Relaxed structures from a DFT study of NH3 adsorbed on Rh(211) precovered with 9.4 NH per nm²

They can include metastable forms and reference structures, such as a clean host or a free molecule. Learned potentials proposed many of the starting structures, and made any amorphous part.

A slab (H13N11Rh72), relaxed in rev-vdW-DF2 with the first 36 atoms held:
96
Lattice="10.4379 0 0 -2.0876 10.227 0 0 0 25" pbc="T T F"
Rh 9.394 0.852 6
Rh 7.307 2.557 6
Rh 5.219 4.261 6
Rh 3.131 5.966 6
Rh 1.044 7.67 6
Rh -1.044 9.375 6
Rh 3.479 0 6.778
Rh 1.392 1.704 6.778
Rh -0.696 3.409 6.778
Rh 7.654 5.114 6.778
Rh 5.567 6.818 6.778
Rh 3.479 8.523 6.778
Rh 5.915 0.852 7.556
Rh 3.827 2.557 7.556
Rh 1.74 4.261 7.556
Rh -0.348 5.966 7.556
Rh 8.002 7.67 7.556
Rh 5.915 9.375 7.556
Rh 0 0 8.334
Rh 8.35 1.704 8.334
Rh 6.263 3.409 8.334
Rh 4.175 5.114 8.334
Rh 2.088 6.818 8.334
Rh 0 8.523 8.334
Rh 2.436 0.852 9.112
Rh 0.348 2.557 9.112
Rh 8.698 4.261 9.112
Rh 6.611 5.966 9.112
Rh 4.523 7.67 9.112
Rh 2.436 9.375 9.112
Rh 6.959 0 9.89
Rh 4.871 1.704 9.89
Rh 2.783 3.409 9.89
Rh 0.696 5.114 9.89
Rh -1.392 6.818 9.89
Rh 6.959 8.523 9.89
Rh 7.297 2.548 10.625
Rh 1.036 7.662 10.626
Rh 9.399 0.861 10.657
Rh 5.215 4.261 10.677
Rh 3.133 5.964 10.66
Rh -1.047 9.374 10.674
Rh 1.394 1.704 11.412
Rh 7.65 5.102 11.408
Rh 5.563 6.809 11.421
Rh 3.488 8.498 11.439
Rh 1.389 10.213 11.404
Rh -0.689 3.393 11.462
Rh 5.903 0.833 12.165
Rh 3.803 2.569 12.204
Rh 1.754 4.253 12.196
Rh -0.358 5.952 12.16
Rh 7.975 7.676 12.207
Rh 5.931 9.377 12.173
Rh 8.327 1.738 13
Rh 6.271 3.359 13.014
Rh 2.069 6.845 12.991
Rh 0.001 8.464 13.025
Rh 8.317 10.21 13.028
Rh 4.125 5.089 13.061
Rh 8.712 4.301 13.735
Rh 2.441 9.399 13.729
Rh 4.496 7.717 13.847
Rh 2.425 0.808 13.866
Rh 0.306 2.562 13.876
Rh 6.585 5.92 13.894
Rh 7.014 0.054 14.528
Rh 0.73 5.208 14.55
N 6.929 2.119 14.594
N 0.632 7.261 14.6
Rh 7.003 8.533 14.615
N 0.631 0.777 14.683
Rh 4.923 1.675 14.682
Rh 2.827 3.431 14.724
N 4.771 5.954 14.683
Rh -1.375 6.832 14.695
N 3.725 0.195 15.211
N 7.903 5.316 15.25
H 7.368 2.597 15.393
H 1.066 7.75 15.396
N 1.023 3.535 15.479
N 5.238 8.63 15.501
H 0.391 0.41 15.617
H 4.461 5.745 15.642
N 4.346 3.147 15.84
H 5.059 3.886 15.971
N 8.303 8.132 16.042
H 7.692 5.056 16.224
H 1.363 10.044 16.151
H 0.812 3.247 16.441
H 4.963 8.36 16.455
H 7.83 7.604 16.803
H -0.509 8.821 17.025
N 0.38 9.082 17.498
H 0.728 8.243 17.97
H 0.155 9.757 18.232

A slab (H13N11Rh72), relaxed in rev-vdW-DF2 with the first 36 atoms held:
96
Lattice="10.4379 0 0 -2.0876 10.227 0 0 0 25" pbc="T T F"
Rh 9.394 0.852 6
Rh 7.307 2.557 6
Rh 5.219 4.261 6
Rh 3.131 5.966 6
Rh 1.044 7.67 6
Rh -1.044 9.375 6
Rh 3.479 0 6.778
Rh 1.392 1.704 6.778
Rh -0.696 3.409 6.778
Rh 7.654 5.114 6.778
Rh 5.567 6.818 6.778
Rh 3.479 8.523 6.778
Rh 5.915 0.852 7.556
Rh 3.827 2.557 7.556
Rh 1.74 4.261 7.556
Rh -0.348 5.966 7.556
Rh 8.002 7.67 7.556
Rh 5.915 9.375 7.556
Rh 0 0 8.334
Rh 8.35 1.704 8.334
Rh 6.263 3.409 8.334
Rh 4.175 5.114 8.334
Rh 2.088 6.818 8.334
Rh 0 8.523 8.334
Rh 2.436 0.852 9.112
Rh 0.348 2.557 9.112
Rh 8.698 4.261 9.112
Rh 6.611 5.966 9.112
Rh 4.523 7.67 9.112
Rh 2.436 9.375 9.112
Rh 6.959 0 9.89
Rh 4.871 1.704 9.89
Rh 2.783 3.409 9.89
Rh 0.696 5.114 9.89
Rh -1.392 6.818 9.89
Rh 6.959 8.523 9.89
Rh 7.301 2.545 10.627
Rh 1.036 7.666 10.631
Rh 9.392 0.856 10.666
Rh 5.217 4.261 10.667
Rh 3.139 5.973 10.662
Rh -1.04 9.379 10.676
Rh 1.387 1.702 11.417
Rh 7.652 5.099 11.398
Rh 5.565 6.823 11.41
Rh 3.471 8.514 11.446
Rh 1.399 10.214 11.446
Rh -0.693 3.392 11.458
Rh 5.919 0.83 12.176
Rh 3.809 2.562 12.203
Rh 1.754 4.264 12.176
Rh -0.361 5.954 12.165
Rh 7.988 7.678 12.173
Rh 5.922 9.368 12.213
Rh 8.324 1.726 13.024
Rh 6.277 3.347 12.994
Rh 4.156 5.079 13.019
Rh 2.058 6.828 12.984
Rh 0.029 8.476 13.031
Rh 8.306 10.209 13.044
Rh 8.709 4.292 13.739
Rh 2.401 0.824 13.839
Rh 6.603 5.908 13.833
Rh 0.316 2.606 13.872
Rh 4.539 7.603 13.858
Rh 2.492 9.406 13.876
Rh 0.726 5.185 14.532
Rh 6.995 8.53 14.499
N 6.939 2.142 14.58
Rh 2.808 3.436 14.606
N 0.623 7.245 14.618
Rh 7.031 0.088 14.745
N 0.618 0.83 14.684
Rh 4.893 1.787 14.696
N 4.84 5.838 14.695
Rh -1.375 6.817 14.683
N 3.674 0.325 15.249
N 7.873 5.324 15.226
N 3.807 8.771 15.244
H 7.322 2.686 15.369
H 1.073 7.718 15.413
N 1.053 3.538 15.519
H 4.639 5.374 15.599
H 0.411 0.588 15.662
N 8.281 8.227 15.894
N 4.204 3.183 15.972
H -1.435 8.955 16.06
H 3.443 0.06 16.218
H 7.621 5.11 16.2
H 3.58 8.492 16.21
H 0.795 3.276 16.48
N 8.001 0.344 16.7
H 8.61 1.167 16.653
H 3.808 2.727 16.817
H 6.501 9.749 16.896
H 7.329 0.479 17.46

A slab (H13N11Rh72), relaxed in rev-vdW-DF2 with the first 36 atoms held:
96
Lattice="10.4379 0 0 -2.0876 10.227 0 0 0 25" pbc="T T F"
Rh 9.394 0.852 6
Rh 7.307 2.557 6
Rh 5.219 4.261 6
Rh 3.131 5.966 6
Rh 1.044 7.67 6
Rh -1.044 9.375 6
Rh 3.479 0 6.778
Rh 1.392 1.704 6.778
Rh -0.696 3.409 6.778
Rh 7.654 5.114 6.778
Rh 5.567 6.818 6.778
Rh 3.479 8.523 6.778
Rh 5.915 0.852 7.556
Rh 3.827 2.557 7.556
Rh 1.74 4.261 7.556
Rh -0.348 5.966 7.556
Rh 8.002 7.67 7.556
Rh 5.915 9.375 7.556
Rh 0 0 8.334
Rh 8.35 1.704 8.334
Rh 6.263 3.409 8.334
Rh 4.175 5.114 8.334
Rh 2.088 6.818 8.334
Rh 0 8.523 8.334
Rh 2.436 0.852 9.112
Rh 0.348 2.557 9.112
Rh 8.698 4.261 9.112
Rh 6.611 5.966 9.112
Rh 4.523 7.67 9.112
Rh 2.436 9.375 9.112
Rh 6.959 0 9.89
Rh 4.871 1.704 9.89
Rh 2.783 3.409 9.89
Rh 0.696 5.114 9.89
Rh -1.392 6.818 9.89
Rh 6.959 8.523 9.89
Rh 7.294 2.549 10.62
Rh 1.035 7.663 10.626
Rh 9.397 0.865 10.662
Rh 5.213 4.265 10.669
Rh 3.132 5.964 10.661
Rh -1.046 9.375 10.668
Rh 1.393 1.704 11.418
Rh 7.647 5.102 11.41
Rh 5.565 6.815 11.419
Rh 3.475 8.504 11.447
Rh 1.393 10.216 11.409
Rh -0.689 3.396 11.473
Rh 5.918 0.83 12.175
Rh 3.802 2.566 12.194
Rh 1.746 4.249 12.196
Rh -0.363 5.95 12.158
Rh 7.982 7.674 12.193
Rh 5.916 9.388 12.197
Rh 8.335 1.735 12.953
Rh 6.273 3.358 12.996
Rh 4.124 5.08 13.045
Rh 2.065 6.834 12.996
Rh 0.02 8.473 13.014
Rh 8.315 10.201 13.018
Rh 8.71 4.305 13.749
Rh 2.432 0.807 13.833
Rh 4.473 7.732 13.829
Rh 2.508 9.417 13.756
Rh 0.287 2.533 13.939
Rh 6.579 5.918 13.884
Rh 0.719 5.196 14.547
Rh 6.975 8.508 14.545
N 6.833 2.241 14.616
N 0.642 7.26 14.591
N 0.664 0.71 14.685
Rh 4.89 1.698 14.669
Rh 2.813 3.431 14.694
N 4.761 5.969 14.663
Rh -1.369 6.869 14.692
Rh 7.195 0.258 14.857
N 3.711 0.202 15.216
N 7.904 5.353 15.253
H 7.183 2.838 15.381
H 1.075 7.737 15.393
N 5.197 8.621 15.446
N 1.033 3.541 15.508
H 0.535 0.188 15.572
H 4.439 5.751 15.616
N 4.308 3.145 15.873
H 5.021 3.894 15.952
N 8.316 8.254 15.981
H 9.077 1.591 16.098
H 7.691 5.11 16.231
H 1.386 10.185 16.187
H 5.032 8.268 16.399
N 8.441 0.889 16.511
H 0.874 3.291 16.491
H 9.015 0.096 16.823
H 7.911 7.744 16.791
H 7.944 1.293 17.309

A slab (H13N11Rh72), relaxed in rev-vdW-DF2 with the first 36 atoms held:
96
Lattice="10.4379 0 0 -2.0876 10.227 0 0 0 25" pbc="T T F"
Rh 9.394 0.852 6
Rh 7.307 2.557 6
Rh 5.219 4.261 6
Rh 3.131 5.966 6
Rh 1.044 7.67 6
Rh -1.044 9.375 6
Rh 3.479 0 6.778
Rh 1.392 1.704 6.778
Rh -0.696 3.409 6.778
Rh 7.654 5.114 6.778
Rh 5.567 6.818 6.778
Rh 3.479 8.523 6.778
Rh 5.915 0.852 7.556
Rh 3.827 2.557 7.556
Rh 1.74 4.261 7.556
Rh -0.348 5.966 7.556
Rh 8.002 7.67 7.556
Rh 5.915 9.375 7.556
Rh 0 0 8.334
Rh 8.35 1.704 8.334
Rh 6.263 3.409 8.334
Rh 4.175 5.114 8.334
Rh 2.088 6.818 8.334
Rh 0 8.523 8.334
Rh 2.436 0.852 9.112
Rh 0.348 2.557 9.112
Rh 8.698 4.261 9.112
Rh 6.611 5.966 9.112
Rh 4.523 7.67 9.112
Rh 2.436 9.375 9.112
Rh 6.959 0 9.89
Rh 4.871 1.704 9.89
Rh 2.783 3.409 9.89
Rh 0.696 5.114 9.89
Rh -1.392 6.818 9.89
Rh 6.959 8.523 9.89
Rh 7.301 2.549 10.62
Rh 1.039 7.667 10.629
Rh 9.394 0.864 10.661
Rh 5.213 4.265 10.669
Rh 3.138 5.962 10.667
Rh -1.041 9.377 10.672
Rh 1.391 1.698 11.418
Rh 7.652 5.101 11.404
Rh 5.567 6.813 11.414
Rh 3.47 8.515 11.432
Rh 1.4 10.213 11.443
Rh -0.684 3.397 11.47
Rh 5.917 0.834 12.173
Rh 3.81 2.568 12.198
Rh 1.757 4.251 12.198
Rh -0.358 5.955 12.157
Rh 7.989 7.669 12.182
Rh 5.922 9.376 12.194
Rh 8.322 1.738 13.009
Rh 6.278 3.361 12.983
Rh 2.058 6.823 12.972
Rh 0.027 8.472 13.027
Rh 8.307 10.207 13.027
Rh 4.142 5.084 13.062
Rh 8.715 4.309 13.737
Rh 2.406 0.82 13.819
Rh 4.545 7.666 13.795
Rh 0.296 2.557 13.918
Rh 6.596 5.918 13.873
Rh 2.506 9.387 13.883
Rh 0.723 5.205 14.543
Rh 7.004 8.516 14.48
N 6.947 2.146 14.565
N 0.617 7.258 14.613
Rh 7.065 0.095 14.743
N 0.645 0.749 14.692
Rh 4.918 1.74 14.66
Rh 2.826 3.44 14.707
N 4.803 5.951 14.701
Rh -1.375 6.859 14.711
N 3.666 0.312 15.223
N 7.899 5.332 15.248
N 3.84 8.784 15.25
H 7.339 2.692 15.349
H 1.059 7.734 15.41
N 1.036 3.55 15.501
H 0.503 0.302 15.613
H 4.482 5.742 15.655
N 4.337 3.167 15.875
H 5.042 3.923 15.951
N 8.174 8.178 15.999
H 3.454 0.089 16.205
H 7.673 5.079 16.221
H 3.621 8.464 16.204
H 8.809 1.302 16.358
H 0.854 3.287 16.476
N 8.215 0.491 16.573
H 7.699 7.596 16.72
H 6.757 9.93 16.78
H 7.635 0.7 17.39

A slab (H13N11Rh72), relaxed in rev-vdW-DF2 with the first 36 atoms held:
96
Lattice="10.4379 0 0 -2.0876 10.227 0 0 0 25" pbc="T T F"
Rh 9.394 0.852 6
Rh 7.307 2.557 6
Rh 5.219 4.261 6
Rh 3.131 5.966 6
Rh 1.044 7.67 6
Rh -1.044 9.375 6
Rh 3.479 0 6.778
Rh 1.392 1.704 6.778
Rh -0.696 3.409 6.778
Rh 7.654 5.114 6.778
Rh 5.567 6.818 6.778
Rh 3.479 8.523 6.778
Rh 5.915 0.852 7.556
Rh 3.827 2.557 7.556
Rh 1.74 4.261 7.556
Rh -0.348 5.966 7.556
Rh 8.002 7.67 7.556
Rh 5.915 9.375 7.556
Rh 0 0 8.334
Rh 8.35 1.704 8.334
Rh 6.263 3.409 8.334
Rh 4.175 5.114 8.334
Rh 2.088 6.818 8.334
Rh 0 8.523 8.334
Rh 2.436 0.852 9.112
Rh 0.348 2.557 9.112
Rh 8.698 4.261 9.112
Rh 6.611 5.966 9.112
Rh 4.523 7.67 9.112
Rh 2.436 9.375 9.112
Rh 6.959 0 9.89
Rh 4.871 1.704 9.89
Rh 2.783 3.409 9.89
Rh 0.696 5.114 9.89
Rh -1.392 6.818 9.89
Rh 6.959 8.523 9.89
Rh 7.298 2.55 10.623
Rh 1.036 7.662 10.627
Rh 9.4 0.861 10.655
Rh 5.214 4.264 10.673
Rh 3.133 5.965 10.661
Rh -1.047 9.373 10.674
Rh 1.396 1.702 11.416
Rh 7.652 5.103 11.407
Rh 5.562 6.811 11.42
Rh 1.389 10.212 11.408
Rh -0.686 3.388 11.455
Rh 3.482 8.503 11.45
Rh 5.904 0.834 12.164
Rh 3.803 2.572 12.202
Rh 1.752 4.254 12.193
Rh -0.358 5.949 12.158
Rh 7.975 7.675 12.208
Rh 5.93 9.377 12.171
Rh 8.327 1.74 12.999
Rh 6.271 3.363 13.006
Rh 2.069 6.843 12.995
Rh 0.002 8.462 13.027
Rh 8.315 10.208 13.024
Rh 4.125 5.092 13.061
Rh 8.712 4.311 13.729
Rh 2.444 9.399 13.743
Rh 4.499 7.72 13.85
Rh 2.424 0.808 13.865
Rh 0.302 2.557 13.883
Rh 6.585 5.917 13.904
Rh 7.015 0.061 14.535
Rh 0.734 5.198 14.549
N 6.938 2.13 14.58
N 0.628 7.252 14.601
Rh 6.994 8.53 14.616
N 0.633 0.765 14.681
Rh 4.931 1.691 14.663
Rh 2.831 3.419 14.711
N 4.767 5.957 14.687
Rh -1.374 6.821 14.71
N 3.722 0.217 15.23
N 7.904 5.299 15.247
H 7.354 2.63 15.379
H 1.058 7.733 15.403
N 1.034 3.529 15.48
N 5.23 8.633 15.509
H 0.419 0.362 15.608
H 4.45 5.756 15.645
H 5.061 3.928 15.848
N 4.36 3.165 15.851
N 8.325 8.17 15.997
H 7.686 4.891 16.175
H 1.414 10.197 16.203
H 0.825 3.246 16.445
H 4.955 8.351 16.459
H 7.92 7.706 16.832
H 6.141 2.926 17.443
N 7.065 3.336 17.631
H 7.703 2.553 17.797
H 6.99 3.842 18.516
